First-principles data

| crystal | space group | case | functional | remark | result |
|---|---|---|---|---|---|
| sphalerite (zinc(II) sulfide) | - | pair made of Zn-site Al and Zn-site Na | r2SCAN meta-GGA | - | minimum computed energy of the pair at 5.39 Å relative to the pair at its shortest separation (total charge 0) 0.18 eV |
| delta-tungstic oxide | - | vacancy on the W sublattice, lattice site 2i, frac. coords [0.25, 0.53, 0.72] | r²SCAN with HSE06 band edges | further charges may be stable | unpaired-spin count for q = +4 0.00; unpaired-spin count for q = +2 2; unpaired-spin count for q = -2 2; unpaired-spin count for q = -6 0.00 |
| Ba<sub>2</sub>MnSbO<sub>6</sub> | I4/mmm, #139 | - | r²SCAN+U | - | ΔE<sub>f</sub> -2.50 eV atom⁻¹ |
| Cu<sub>0.75</sub>Ag<sub>0.25</sub>AlS<sub>2</sub> | I-42d, #122 | random substitutional alloy | r2SCAN meta-GGA | - | energy of mixing 10.6 meV per atom; solid-solution interaction parameter W 0.226 eV per shared site; ρ<sub>calc</sub> 3.61 g/cc; excess volume relative to Vegard's law -0.1 % |
| HgCd<sub>2</sub>S<sub>3</sub> | Cmc2<sub>1</sub>, #36 | antisite S on the Hg sublattice, growth conditions giving the lowest defect formation energy | r²SCAN+rVV10 with HSE06 band edges | further charges may be stable | formation energy in the +2 charge state with the Fermi level at the valence band maximum 1.03 eV; formation energy in the +1 charge state with the Fermi level at the valence band maximum 1.18 eV; formation energy in the 0 charge state with the Fermi level at the valence band maximum 1.83 eV; formation energy in the -1 charge state with the Fermi level at the valence band maximum 3.31 eV; formation energy in the -2 charge state with the Fermi level at the valence band maximum 4.76 eV |
| ordered Hf<sub>0.5</sub>Zr<sub>0.5</sub>O<sub>2</sub> | Pc, #7 | interstitial H, ordered mixed crystal | HSE06 hybrid DFT | - | total magnetization for charge state q = +1 0 Bohr magnetons; total magnetization for charge state q = -1 0 Bohr magnetons |
| lanthanum trifluoride (LaF<sub>3</sub>) | P-3c1, #165 | (10-11) slab, top layer F, then half a plane of F, half a plane of F and La, from the bulk band edges | r2SCAN meta-GGA | - | electron affinity 1.78 eV |
| In3SbTe2 | Immm | (011) surface, ending in half a plane of In over Te, In and Sb | r²SCAN+rVV10 | - | azimuthally averaged tensile surface stress 0.8 N/m |